- tetragonal FeCo5 in P4/mmm, (101)-oriented surface, 14.3 Å film: HSE (remark: doubtful: it includes the strain energy of another functional's geometry) specific surface energy 2.3 J/m2
- trigonal ordered AlTe0.5Se0.5 in P3m1, Cd replacing Al (Cd_Al) (site 2 of 4), 1 in 16: PBEsol+D3(BJ) (remark: doubtful: the moment doesn't fit the electron count, so bands are partly filled on this k-mesh) total magnetization of the cell 0.522 Bohr magnetons, largest local spin magnetic moment μ_spin 0.018 Bohr magnetons
- orthorhombic Zr4Rh4In3Ga in Imm2: PET-MAD-S 1.6 (machine-learned potential) Voigt–Reuss–Hill shear modulus 26.45 GPa, Hill Young's modulus E_H 73.99 GPa, highest Γ-point phonon frequency of the simulation cell 227.4 cm^-1, mixing enthalpy with respect to P-6m2 ZrRhGa and P-6m2 ZrRhIn 3.783 meV atom⁻¹, Poisson's ratio ν_H in the Hill approximation 0.399, polycrystalline longitudinal sound velocity 4.188 km s⁻¹
- hexagonal Y2Pd6Sb3 in P-62m: GGA-PBEsol single-crystal elastic constant C33 156.3 GPa, single-crystal elastic constant C44 35.09 GPa, Poisson's ratio ν_H in the Hill approximation 0.395, polycrystalline longitudinal sound velocity 4.021 km s⁻¹, transverse sound velocity v_t of the polycrystalline aggregate 1.672 km s⁻¹, elastic Debye temperature θ_D 207.7 K
- cubic TiNb15 in Pm-3m, neutral Nb vacancy defect (Vac_Nb) (site 4 of 4), 32-atom cell: rMS-RPBEl density of states N(E) averaged over approximately E_F ± 0.4 eV 1.312 states/eV per atom
- HfIr2In in I4/mmm, neutral In-on-Hf antisite, 32-atom cell, from the pure elements: GGA-PBEsol defect formation enthalpy ΔH_f 2.4 eV
- trigonal Pd2AgSn2 in P-3m1, (10-10)-oriented surface, 7.8 Å film: r²SCAN density of states N(E) averaged over approximately E_F ± 0.2 eV 0.364 states/eV per atom
- monoclinic ordered CdSe0.375Te0.625 in Cm, Hg replacing Cd (Hg_Cd) (site 5 of 5), 1 in 16: rMS-RPBEl (remark: doubtful: it includes the strain energy of another functional's geometry) substitutional energy 0.6 eV